Q: What does a dielectric-dependent hybrid + spin-orbit coupling give for BaTiO3/SrHfO3 grown on LaScO3(001)?
A: The barrier height for holes going from the first layer to the second layer is 0.885 eV, the calculated energy gap of the first layer is 3.10 eV and the calculated energy gap of the second layer is 6.40 eV.

Q: What does a dielectric-dependent hybrid + spin-orbit coupling give for SrZrO3/KTaO3 on LaScO3(001)?
A: The barrier height for holes going from the first layer to the second layer is -0.433 eV, the calculated energy gap of the first layer is 5.90 eV and the calculated energy gap of the second layer is 3.65 eV.

Task: estimate the HSE06 + spin-orbit coupling result for InxAl1−xN (x = 0.1875)/GaN grown on In0.1875Al0.8125N(0001) (remark: this method failed a lab check: barrier for holes).
Answer: barrier height for holes going from the first layer to the second layer -0.134 eV

Q: What does a dielectric-dependent hybrid + spin-orbit coupling give for β-Al1.5In0.5O3/β-Ga2O3 on β-AlIn0.25Ga0.75O3(−201) (remark: this method failed a lab check: barrier for holes)?
A: The barrier height for holes going from the first layer to the second layer is -0.0367 eV.

Q: What does a dielectric-dependent hybrid + spin-orbit coupling give for KTaO3/SrSn0.75Ti0.25O3 on KTaO3(001)?
A: The barrier height for holes going from the first layer to the second layer is 0.161 eV, the calculated energy gap of the first layer is 3.77 eV and the calculated energy gap of the second layer is 5.24 eV.

Task: estimate the a dielectric-dependent hybrid + spin-orbit coupling result for SrZrO3/KTaO3 grown on KTaO3(001).
Answer: barrier height for holes going from the first layer to the second layer -0.212 eV, calculated energy gap of the first layer 5.90 eV and calculated energy gap of the second layer 3.77 eV

Q: What does HSE06 + spin-orbit coupling give for Si1−xGex (x = 0.875)/In0.0625Al0.0625Ga0.875As grown on GaAs(110)?
A: The barrier height for holes going from the first layer to the second layer is 0.510 eV, the calculated energy gap of the first layer is 0.764 eV and the calculated energy gap of the second layer is 1.27 eV.

Task: estimate the a dielectric-dependent hybrid + spin-orbit coupling result for LaInO3/LaxBi1−xScO3 (x = 0.5) grown on LaInO3(001).
Answer: barrier height for holes going from the first layer to the second layer -0.476 eV, calculated energy gap of the first layer 4.78 eV and calculated energy gap of the second layer 3.86 eV

Task: estimate the HSE06 + spin-orbit coupling result for Ge/AlAs1−xPx (x = 0.125) grown on GaAs(110).
Answer: barrier height for holes going from the first layer to the second layer 1.31 eV, calculated energy gap of the first layer 0.711 eV and calculated energy gap of the second layer 1.99 eV

Task: estimate the a dielectric-dependent hybrid + spin-orbit coupling result for K0.5Ag0.5Ta0.5Nb0.5O3/SrHfxTi1−xO3 (x = 0.75) grown on K0.5Ag0.5Ta0.5Nb0.5O3(001).
Answer: barrier height for holes going from the first layer to the second layer 0.351 eV, calculated energy gap of the first layer 3.11 eV and calculated energy gap of the second layer 4.96 eV

Q: What does HSE06 + spin-orbit coupling give for GaSb/Cd0.9375Mg0.0625Se on GaSb(110)?
A: The barrier height for holes going from the first layer to the second layer is 1.55 eV, the calculated energy gap of the first layer is 0.593 eV and the calculated energy gap of the second layer is 1.50 eV.

Q: What does a dielectric-dependent hybrid + spin-orbit coupling give for BaxPb1−xSnO3 (x = 0.5)/BaSnxTi1−xO3 (x = 0.25) grown on PbSnO3(001)?
A: The barrier height for holes going from the first layer to the second layer is 0.0849 eV, the calculated energy gap of the first layer is 3.06 eV and the calculated energy gap of the second layer is 3.43 eV.

Q: What does HSE06 + spin-orbit coupling give for Ge/ZnS0.375Se0.625 on GaAs(110)?
A: The barrier height for holes going from the first layer to the second layer is 1.69 eV, the calculated energy gap of the first layer is 0.711 eV and the calculated energy gap of the second layer is 2.41 eV.

In experiments on the interface of AlAs with ZnSe, the valence band offset is 0.2 eV (in size, (001) face, Se-rich interface).
Task: estimate the HSE06 + spin-orbit coupling result for ZnSe/AlAs grown on Ge(110).
Answer: barrier height for holes going from the first layer to the second layer -0.527 eV, calculated energy gap of the first layer 2.32 eV and calculated energy gap of the second layer 1.97 eV

Task: estimate the a dielectric-dependent hybrid + spin-orbit coupling result for BaZrO3/Ba0.5Ca0.5Zr0.25Hf0.75O3 grown on BaZrO3(001).
Answer: barrier height for holes going from the first layer to the second layer 0.217 eV, calculated energy gap of the first layer 5.16 eV and calculated energy gap of the second layer 5.89 eV

Q: What does a dielectric-dependent hybrid + spin-orbit coupling give for KNbO3/LaAlxLu1−xO3 (x = 0.25) grown on KNbO3(001)?
A: The barrier height for holes going from the first layer to the second layer is -0.396 eV, the calculated energy gap of the first layer is 2.89 eV and the calculated energy gap of the second layer is 6.36 eV.